First-principles data

Task: estimate the r2SCAN+rVV10 result for the band of the umbrella of CH3 bonded to Al (2 modes per cell) at the reacting site after the step Hf-O-H* + AlMe3 → Hf-O-AlMe2* + CH4 (earlier: HfCl4 binds at O-H and loses Cl as HCl, then H2O replaces the grafted group's Cl with OH, releasing HCl (three times)) on (101) surface of α-cristobalite SiO2 with 4.9 Q³ silanols/nm² (simulation cell of 1.6 nm²) (remark: such values missed their lab check in r2SCAN+rVV10; the product may have lower forms).
Answer: harmonic vibrational frequency of the band's lowest mode 1186 cm⁻¹, maximum harmonic wavenumber among the band's modes 1213 cm⁻¹, harmonic vibrational frequency for an electric field normal to the surface 1206 cm⁻¹ and band position (harmonic, electric vector parallel to the surface) 1189 cm⁻¹